DFT results

According to r2SCAN+rVV10, the reaction N2H4 → NH2* + NH2* (dissociative adsorption) on bare Cu(100) (1.01 nm² cell) has a TS bond length of the N–N bond that is cleaved of 1.97 angstrom and a lower bound on ν_imag at the transition state of 539 1/cm.